crystal & case & method & remark & mean energy change of the reaction on going from zero to this coverage [eV] \\
\hline
Si(110), with one H on each top Si atom, after adsorbing 0.8 HCl per nm² & reaction HCl(g) → HCl(surface, split or whole), 1.25 nm² cell & r2SCAN+rVV10 & this method missed its lab check on metals; a rebuilt layer, which a real surface needn't reach & -0.46 \\
F-containing a-HfO$_2$ after O → 2 F exchange at 0.8 O/nm² (rearranged structure) & reaction O(surface) + F2(g) → 2 F(surface) + 1/2 O2(g), A = 1.20 nm² per surface cell & RPBE//r2SCAN+rVV10 & not checked against measurements; one patch of a glass that a learned potential made & -3.71 \\
Al(110) + 17.8 N/nm² (adsorbed on the bare surface) & reaction N(g) → N(surface), A = 0.90 nm² per surface cell & r2SCAN+rVV10 & this method missed its lab check; a rebuilt layer, which a real surface needn't reach & -7.22 \\
Cu(100) + 3.9 O/nm² (adsorbed on the bare surface) & reaction O(g) → O(surface), A = 1.01 nm² per surface cell & r2SCAN+rVV10 & this method missed its lab check & -5.16 \\